Simulation summary

According to RPBE, LiAsO$_{3}$ (R$\bar{3}$c, no. 167) (+1% biaxial strain in the (0001) plane) has an electron effective mass of 0.45 electron masses.
According to DFT-PBEsol, Ga$_{8}$P$_{3}$As$_{5}$ (R3m, no. 160) (on the lattice of In8P3As5) has a mean distance to the nearest neighbour of 2.575 Å and a mean distance from the Ga site to its 4 nearest neighbours of 2.603 Å.
According to DFT-PBE, NbZrN$_{2}$ (R$\bar{3}$m, no. 166) has a density of 7.716 g/cm³ and a mean distance to the nearest neighbour of 2.246 Å.
At the DFT-PBEsol level, a two-dimensional structure of PtSnS$_{4}$ (+1.2% biaxial strain in its plane) shows an electron affinity of 4.86 eV.
According to DFT-PBEsol, cubic ZrCs$_{2}$I$_{6}$ (-1.6% biaxial strain in the (001) plane) has a volume of 41.8 Å³ per atom.
According to DFT-PBE, HfZrBa$_{2}$O$_{6}$ (Fm$\bar{3}$m, no. 225) has a formation energy of -3.34 eV per atom.
According to AM05, RuZrSr$_{2}$O$_{6}$ (I4/m, no. 87) (+3.6% uniaxial strain along [100], other dimensions held) has a magnetic moment of 0.20 μB per atom.
At the SevenNet-l3i5 (machine-learned potential) level, osbornite (TiN) (-1% uniaxial strain along [001]) (remark: without LO-TO splitting) shows a highest zone-center phonon of 516 cm⁻¹.
According to DFT-PBEsol, LiReSbBi (I4/mmm, no. 139) has a density of states within about 0.2 eV of the Fermi level of 0.731 states/eV per atom, a spin polarisation near the Fermi level of 3.74 % and a largest spin moment on one atom of 0.147 μB.
At the DFT-PBE level, a two-dimensional structure of ReMoSe$_{4}$ (+2.25% uniaxial strain along a shortest lattice vector, other dimensions held) shows a calculated band gap of 0.00 eV.
At the DFT (LDA) level, P$_{6}$TeSe$_{5}$ (P3m1, no. 156) (remark: doubtful: it includes the strain energy of another functional's geometry) shows a formation energy of 0.03 eV per atom.
According to DFT-PBE, BeCd2HgSe4 (Pm) has a lowest optical phonon at the zone centre (negative if imaginary) of 26.40 cm⁻¹.
At the TPSS level, Hf$_{3}$SiNb$_{2}$N$_{6}$ (P$\bar{3}$m1, no. 164) (+1.5% uniaxial strain along [11-20]) shows a volume of 11.0 Å³ per atom.
At the DFT-PBE level, GeTi$_{2}$O$_{6}$ (C2, no. 5) (remark: doubtful) shows a hole mass (harmonic mean over directions) of 2.714 m_e.
According to DFT (LDA), AuPdAl$_{2}$ (Fm$\bar{3}$m, no. 225) (on the lattice of Li2PdAu) (remark: doubtful) has a mean Fermi velocity of 12.88 10⁵ m/s and a Poisson's ratio (Hill average) of 0.393.
At the DFT-PBE level, Y2Ga2AlInN6 (No. 1) (P1 configuration, 57% heteroatomic pairs) shows a volume of 14.1 Å³ per atom.
At the GFN1-xTB (tight binding) level, alpha-Sn (+1.6% uniaxial strain along [001], other dimensions held) shows an energy relative to the unstrained cell of 2.118 meV/atom and a uniaxial stress, positive in tension of 1.191 GPa.
At the DFT-PBEsol level, Mg3HgF8 (C2/m) (remark: doubtful) shows a hole mass (harmonic mean over directions) of 7.046 m_e.
According to rev-vdW-DF2, In$_{2}$AuNi$_{2}$ (P3m1, no. 156) has a density of states within about 0.2 eV of the Fermi level of 0.508 states/eV per atom.
According to PBE0, AlAg$_{2}$YH$_{8}$ (I$\bar{4}$, no. 82) has a calculated smallest direct gap of 2.755 eV.
According to DFT-PBEsol, a two-dimensional structure of GeSb$_{2}$Te$_{4}$ has a mean distance to the nearest neighbour of 2.952 Å, a height between the outermost atoms of 10.94 Å, a lattice constant a of 4.193 Å and a mean distance from the Sb site to its 6 nearest neighbours of 3.060 Å.
According to DFT-PBEsol, BiAgO$_{2}$ (P6$_{3}$/mmc, no. 194) has a calculated band gap of 0.59 eV.
According to optB88-vdW, orthorhombic ZnSiN2 (Pna21) (+1% uniaxial strain along [100]) has a volume of 10.6 Å³ per atom.
According to DFT-PBEsol, half-Heusler BiPtY (-4.5% biaxial strain in the (111) plane) has a volume of 23.3 Å³ per atom.